Computed values

At the r2SCAN+rVV10 level, monoclinic Ni2Te3O8 (C2/c) shows a mass density of 5.83 g cm⁻³, an E_compound − E_competing phases of -29 meV per atom and an energy of cohesion of 4.27 eV atom⁻¹.
According to PBE, tetragonal Tl3CdCl5 (I4/mcm) has a mass density of 5.29 g cm⁻³, an E_compound − E_competing phases of 24 meV per atom and an energy of cohesion of 2.61 eV atom⁻¹.
At the r2SCAN level, rhombohedral LiFe5S8 (R-3m) shows a mass density of 3.68 g cm⁻³, an energy of cohesion of 4.06 eV atom⁻¹ and a density of states at the Fermi energy of 0.19 per eV per atom.
According to r2SCAN, ZrNi4Zn (F-43m) has a mass density of 8.60 g cm⁻³, an E_compound − E_competing phases of -21 meV per atom, an energy of cohesion of 4.70 eV atom⁻¹ and a density of states at the Fermi energy of 0.57 per eV per atom.
According to r2SCAN+rVV10, tetragonal NaLuSi2O4(OH)4 (I-4) has a mass density of 4.47 g cm⁻³, an E_compound − E_competing phases of 39 meV per atom and an energy of cohesion of 5.33 eV atom⁻¹.
According to r2SCAN, rhombohedral RbScS2 (R-3m) has a mass density of 3.32 g cm⁻³ and an energy of cohesion of 4.67 eV atom⁻¹.
At the r2SCAN level, rhombohedral Ba2Rh3In (R-3m) shows a mass density of 8.80 g cm⁻³, an E_compound − E_competing phases of 7 meV per atom, an energy of cohesion of 4.14 eV atom⁻¹ and a density of states at the Fermi energy of 0.39 per eV per atom.
At the PBE level, hexagonal Ni7Cu (P-6m2) shows a mass density of 8.93 g cm⁻³, an E_compound − E_competing phases of 38 meV per atom, an energy of cohesion of 4.57 eV atom⁻¹ and a density of states at the Fermi energy of 1.57 per eV per atom.
According to r2SCAN, monoclinic Mn2FeIrSi (P2_1) has a mass density of 9.46 g cm⁻³, an E_compound − E_competing phases of 57 meV per atom, an energy of cohesion of 4.98 eV atom⁻¹ and a density of states at the Fermi energy of 0.37 per eV per atom.
According to r2SCAN+rVV10, K2Pd3O4 (Fddd) has a mass density of 5.20 g cm⁻³, an E_compound − E_competing phases of 92 meV per atom and an energy of cohesion of 3.85 eV atom⁻¹.
According to r2SCAN, hexagonal CaZn2F6 (P6_3/mcm) has a mass density of 4.01 g cm⁻³ and an energy of cohesion of 4.25 eV atom⁻¹.
At the r2SCAN level, tetragonal Li4Pt2AlPb (I-42d) shows a mass density of 8.93 g cm⁻³, an energy of cohesion of 3.64 eV atom⁻¹ and a density of states at the Fermi energy of 0.34 per eV per atom.
According to vdW-DF3-opt2, rhombohedral SnSb2Te4 (R-3m) has a mass density of 6.41 g cm⁻³ and an E_compound − E_competing phases of -1 meV per atom. In the lab, it shows a density of 6.493 g/cm³ (trigonal, calculated from lattice parameters).
At the PBE level, LiReO3 (R3c) shows a mass density of 7.80 g cm⁻³, an E_compound − E_competing phases of 118 meV per atom, an energy of cohesion of 5.48 eV atom⁻¹ and a density of states at the Fermi energy of 0.50 per eV per atom.
At the PBE level, tapiolite ferrous tantalate shows a mass density of 8.02 g cm⁻³ and an energy of cohesion of 6.86 eV atom⁻¹. Experiment gives it a density of 7.9 g/cm³ (tapiolite).
According to PBE, zircon-type terbium chromate(V) has a mass density of 5.59 g cm⁻³, an E_compound − E_competing phases of -46 meV per atom and a density of states at the Fermi energy of 0.78 per eV per atom.
At the r2SCAN level, CsLi5S3 (P4/mmm) shows a mass density of 2.52 g cm⁻³, an E_compound − E_competing phases of 49 meV per atom and an energy of cohesion of 3.36 eV atom⁻¹.
According to r2SCAN+U, monoclinic Ba3Co2O6(O2) (P2/m) has a mass density of 5.82 g cm⁻³.
At the r2SCAN level, Cs4Ag2F13 (Cmmm) shows a mass density of 4.40 g cm⁻³ and an energy of cohesion of 2.94 eV atom⁻¹.
According to r2SCAN+rVV10, orthorhombic Cs2Ag2GeS4 (Fddd) has a mass density of 4.42 g cm⁻³ and an energy of cohesion of 3.52 eV atom⁻¹.
According to r2SCAN, orthorhombic Y-211 (Pnma) has a mass density of 6.19 g cm⁻³, an E_compound − E_competing phases of -7 meV per atom and an energy of cohesion of 6.14 eV atom⁻¹. In experiments on BaY2CuO5 (Pnma), the density is 6.197 g/cm³ (orthorhombic).
According to r2SCAN, monoclinic LiLa2IrO6 (P2_1/c) has a mass density of 7.72 g cm⁻³, an E_compound − E_competing phases of -39 meV per atom and an energy of cohesion of 5.94 eV atom⁻¹.
At the r2SCAN+U level, trigonal NiCo2O3 (P-3m1) shows a mass density of 6.55 g cm⁻³ and an E_compound − E_competing phases of 3 meV per atom.
At the r2SCAN level, cubic AgTiO3 (Im-3) shows a mass density of 6.25 g cm⁻³, an E_compound − E_competing phases of 62 meV per atom, an energy of cohesion of 5.21 eV atom⁻¹ and a density of states at the Fermi energy of 0.44 per eV per atom.